Calculated properties

1. c-silicon, pair made of a substitutional selenium impurity and the chlorine interstitial, total magnetization (μB): 0 for q = +1, 1 for q = 0: HSE06 hybrid DFT (remark: it has rearranged away from the named sites; depends on the cell's size; such values missed their lab check) emission width at 0 K (hole capture at charge 0) 0.05 eV
2. sapphire (aluminium oxide), pair made of a lanthanum substitutional on aluminum and an yttrium substitutional on aluminum, charge -1, spin 1/2, about C1 symmetry, nucleus: Y with 7 O at 2.08 to 3.04 Å, part of the defect and with the most spin: r2SCAN on HSE06 geometries (remark: hardly checked against measurements for such a metal; the orbital term is left out, and may be large; the isotropic part lacks core polarization) isotropic ⁸⁹Y hyperfine coupling a -78.1 MHz, axial ⁸⁹Y hyperfine coupling b (A∥ = a + 2b) -7.14 MHz
3. unsupported (0001) slab of corundum-type α-Al2O3 (space group R-3c) containing 7 cation layers, p(2×2), bare surfaces, 1 Ga_Al per 78 Å² cell in the first subsurface cation layer, hkl on a = 4.8, b = 4.8, c = 13.0 Å: r2SCAN+rVV10 (remark: this method missed its lab check) segregation energy from the film's middle (negative if favorable) 0.027 eV per Ga
4. zinc-blende GaP in F-43m, O on P's site next to S on P's site, charge +1, spin 1/2, about Cs symmetry, nucleus: P with 4 Ga at 2.34 to 2.37 Å, 6.03 Å from the atom with the most spin: HSE06 hybrid DFT (remark: this charge is never the stable one; the isotropic part lacks core polarization) principal ³¹P hyperfine value (smallest in size) 17.0 MHz, principal ³¹P hyperfine value (middle in size) 17.4 MHz, principal ³¹P hyperfine value (largest in size) 29.4 MHz
5. (10-10) face of bare ruthenium, ordered monolayer of the thiol C12H26S (R-SH → RS* + ½ H2, R = dodecyl): BEEF-vdW on rev-vdW-DF2 geometries (remark: this kind of calculation missed its lab check) packing density with the lowest energy per molecule (out of 3.49 and 4.36) 4.36 molecules/nm²
6. gas-phase dissociative ionization e⁻ + Cr(CO)4(SMe2) → Cr(CO)4 + Me2S⁺ + 2 e⁻: PBE0-D3(BJ)//ωB97X-D3(BJ) (remark: not checked against measurements) thermochemical threshold energy at 0 K 10.01 eV
7. RuAl deposition on aluminum-terminated RuAl(100) by thermal ALD with alternating exposures to Ru(C5H7O2)3 (first) and AlH(CH3)2, doses: 10 Pa for 2 s then 100 Pa for 10 s, with 5 s purges, acac: acetylacetonate: a mean-field microkinetic model on optB88-vdW//rev-vdW-DF2 (worse than guessing on published processes) (remark: this model missed its lab check; the model has no sink for the precursor's carbon, so any that stays limits growth; saturation is unsure, as dense layers rebuild the surface; the cycles deposit an excess of the co-reactant's metal, off the film's composition, with solid Al2O3 favoured; the co-reactant alone keeps depositing its own metal) net Ru growth per cycle (400 °C) 1.1 atoms/nm²
8. hydroxylated monoclinic-phase HfO2(001) at 7.6 bridging OH per nm², reaction O-H* + SiH2(NEt2)2 → O-SiH2(NEt2)* + HNEt2 (first ligand exchange), computational cell spanning 1.06 nm^2: r2SCAN+rVV10 (remark: this method missed its lab check on barriers; crowded by its periodic images) activation barrier (from the start of the path) 0.06 eV, transition-state energy (relative to the separated reactants) -1.14 eV, reverse barrier (from the adsorbed state) 0.42 eV
9. (111) face of bare gold, ordered monolayer of the alkyne C8H6 (R-C≡CH → RCC* + ½ H2, R = phenyl), surface density 3.43 molecules per nm², 1 in each cell: r2SCAN+rVV10 on rev-vdW-DF2 geometries (remark: not checked against measurements; without the herringbone reconstruction) reaction energy per molecule (from the uncoated surface and the gas, negative if favourable) -0.33 eV, work function of the uncoated surface 5.28 eV
10. the aqueous cleavage of the Sc-O bond of ScF2(H2O)-OSc(OH)2(H2O) (a cluster model of Sc2O3) by HF2⁻, 3 further explicit waters, etchant at 1 mol/L, a path on which the metal first binds the new group: ωB97M-V/SMD//B3LYP-D4 (remark: this method missed its lab check; the metal has fewer neighbors than in many solids, so may react far more easily than its film; the metal may hold too few waters; ωB97M-V's barriers on metals are below measured ones; forms with a further bridge, which can be much lower, were left out) gas-phase electronic part of the Gibbs energy barrier at 25 °C -30.0 kJ/mol, continuum solvation part of the Gibbs energy barrier at 25 °C 79.6 kJ/mol, zero-point part of the Gibbs energy barrier at 25 °C -11.8 kJ/mol, thermal enthalpy part of the Gibbs energy barrier at 25 °C -2.3 kJ/mol, entropic (-TΔS) part of the Gibbs energy barrier at 25 °C 3.2 kJ/mol
11. α-cristobalite SiO2(101) with a single-silanol density of 4.9 nm⁻², band of the O-H stretch of weakly hydrogen-bonded OH bonded to Si (2 modes per cell) at the reacting site after the step Ta-O-H* + HfCl4 → Ta-O-HfCl3* + HCl (earlier: TaCl5 binds at O-H and loses Cl as HCl, then H2O replaces the grafted group's Cl with OH, releasing HCl (four times)), slab model with a cell area of 1.6 nm²: r2SCAN+rVV10 (remark: such values missed their lab check in r2SCAN+rVV10; the product may have lower forms) harmonic wavenumber (intensity-weighted mean) 3718 cm-1, harmonic wavenumber with D in place of H 2707 cm-1
12. bulk AlN (P63mc) in which arsenic occupies 2.78% of the nitrogen positions (impurity density 1.3×10²¹ cm⁻³), neutral dopants on a regular lattice, r2SCAN cell of the dopant-free crystal, SOC off: TASK on r2SCAN geometries (remark: not checked against measurements) shift of the conduction band edge on doping (aligned at the host's cores) -0.035 eV, spectral weight kept by the conduction band edge 90 %, share of the conduction band edge on As 0.7 %
13. amorphous In2O3, In atom (bonded to 6 O; 3.94 Å from the defect) at interstitial H (charge +1; as a hydroxyl; nearest metals In at 2.7 Å, In at 2.7 Å, In at 2.7 Å, In at 3.2 Å and In at 3.8 Å): r2SCAN meta-GGA (remark: such values missed their lab check, which had only other elements; a learned potential made the glass; the structure isn't a minimum in HSE06) quadrupole coupling C_Q of ¹¹⁵In 185 MHz, field-gradient asymmetry η 0.59
14. wurtzite ZnO in P63mc, Li on Zn's site next to Mg on Zn's site, charge 0, spin 1/2, about Cs symmetry, nucleus: O with 1 Li at 1.89 Å, 1 Mg at 1.93 Å and 2 Zn at 1.94 Å, 3.36 Å from the atom with the most spin: HSE06 hybrid DFT isotropic ¹⁷O hyperfine coupling a -2.07 MHz, axial ¹⁷O hyperfine coupling b (A∥ = a + 2b) -3.30 MHz, quadrupole coupling eQVzz/h of ¹⁷O 2.92 MHz, field-gradient asymmetry η 0.57, net spin on the atom (in its Voronoi cell) 0.018 electrons, net p spin on the atom (in its PAW sphere) 0.016 electrons
15. H on hfac-precovered Ir(211) (2.2 hfac nm⁻²), 1.82 nm² cell, hfac: hexafluoroacetylacetonate: RPBE//rev-vdW-DF2 (remark: the same calculation in rev-vdW-DF2 missed its lab check on clean surfaces; the clean surface's cell may differ in width) change in adsorption energy from the clean surface (positive if weaker) 0.26 eV
16. HfZrO4 in Pc, Ge on Hf's site, net spin 1 μB at charge -1 and 0 μB at charge -2: HSE06 + one-dimensional multiphonon theory (remark: one charge is never the lowest (negative U); the host also self-traps holes; other routes probably dominate; such values missed their lab check badly, and real capture can be far faster) direct multiphonon capture cross-section at 300 K (hole capture at charge -2) 1e-24 cm², direct multiphonon capture cross-section at 450 K (hole capture at charge -2) 2.2e-23 cm², direct multiphonon capture coefficient at 300 K (hole capture at charge -2) 7.7e-18 cm³/s